Simulation summary

[hybrid DFT (HSE06)] LiAgMgGaAlS5 in P21: magnetic moment = 0.00 μB/atom
[DFT (r2SCAN)] cubic Ba2BiAlO6 in Fm-3m, element: O: energy of a vacancy of O in a face = 0.27 eV
[r2SCAN+rVV10] monoclinic Cs3Sc6S10 in Pm: volume = 25.0 Å³/atom
[hybrid DFT (HSE06)] LaY5W4Sb2O24 in P2: theoretical least direct gap = 2.83 eV
[DFT (r2SCAN)] Co7Ge in Pmm2: density = 9.15 g/cm³, energy above competing phases = 54 meV/atom, cohesive energy = 4.59 eV/atom, states at Fermi level = 0.66 per eV per atom
[DFT (r2SCAN)] monoclinic V2MoC3 in C2/m: bulk modulus = 330 GPa
[DFT (r2SCAN)] monoclinic CuAlTeS in Cc: electronic permittivity by r2SCAN = 7.49
[DFT (r2SCAN)] cubic Nb6PdAu(211) in Pm-3: surface energy = 2.32 J/m2
[DFT (r2SCAN)] hexagonal Co10As3 in P63/mmc: magnetic moment = 1.35 μB/atom
[DFT (r2SCAN)] Ti2Ni-type Hf2Co(331), without spin polarization: surface energy = 2.09 J/m2
[DFT (r2SCAN)] Co2Ir3 in R-3m: shear modulus = 184 GPa, Young's modulus = 458 GPa
[DFT (r2SCAN)] NaCl-type MnN(211): work function = 4.71 eV
[DFT (r2SCAN)] monoclinic Sr2SnSe3 in C2/c: theoretical least direct gap = 2.03 eV
[a learned potential, on a structure that the potential relaxed and DFT didn't] monoclinic NbV3O10 in P21: volume by a learned potential, on a structure that it relaxed and DFT didn't = 15.26 Å³ per atom, formation energy by a learned potential, on a structure that it relaxed and DFT didn't = -2.410 eV per atom, energy above rivals by a learned potential, on a structure that it relaxed and DFT didn't = 50 meV per atom
[r2SCAN+rVV10] hcp Xe(10-10): surface energy = 0.08 J/m2
[r2SCAN+rVV10] rhombohedral La5Ni3Ga2Si3IF in R3m: theoretical band gap = 0.00 eV
[r2SCAN+rVV10] monoclinic Li2PbTeO6 in C2: volume = 12.0 Å³/atom
[DFT (r2SCAN)] Ta3NbRe4 in I4/mmm, (103) surface: work function = 3.96 eV
[DFT (PBEsol)] tetragonal AgAuPbSn4Bi in I-4: density = 9.46 g/cm³, energy above competing phases = 151 meV/atom, states at Fermi level = 0.47 per eV per atom
[DFT (r2SCAN)] hexagonal La4Ni17Ru3 in P-62m (remark: the magnetic order is undecided): magnetic moment = 0.39 μB/atom
[r2SCAN+rVV10] monoclinic La2SbN(010) in C2/c: surface energy = 0.60 J/m2
[r2SCAN+rVV10] SnV2I6 in P-3m1 (remark: the magnetic order is undecided): magnetic moment = 0.67 μB/atom
[HSE06+D3] tetragonal TlYSe2 in I4/mcm: formation energy = -1.33 eV/atom
[r2SCAN+rVV10] orthorhombic Be2HfZrTe2 in Amm2: shear modulus = 40 GPa, Young's modulus = 95 GPa
[DFT (r2SCAN)] rhombohedral NiCo3Sn6Te6(11-20) in R-3: surface energy = 0.71 J/m2
[DFT (r2SCAN)] cubic Sc3HfN4 in Pm-3m: density = 6.75 g/cm³, energy above competing phases = -1 meV/atom, cohesive energy = 6.88 eV/atom, states at Fermi level = 0.14 per eV per atom
[DFT (r2SCAN)] monoclinic Mg4PoSe3 in C2/m: magnetic moment = 0.00 μB/atom
[DFT (r2SCAN)] trigonal Ba7I2F12 in P-3m1: density = 4.79 g/cm³, energy above competing phases = 56 meV/atom, cohesive energy = 5.15 eV/atom
[DFT (r2SCAN)] Sc2ZnS in Cmcm: density = 4.21 g/cm³, energy above competing phases = 21 meV/atom, cohesive energy = 4.36 eV/atom, states at Fermi level = 0.58 per eV per atom
[DFT (r2SCAN)] hexagonal Mg2Pd6B in P-62m: magnetic moment = 0.00 μB/atom
[DFT (r2SCAN)] orthorhombic Ti2AgC(001) in Pmmn: adsorption energy of whole H2O in r2SCAN = -0.43 eV
[DFT (r2SCAN)] rhombohedral RuPt in R-3m (remark: the magnetic order is undecided): largest atomic moment = 0.24 μB, magnetisation = 0.12 T, size of the spin polarisation at Fermi level = 8 %, lead of parallel spins over the best other order = 1 meV per magnetic atom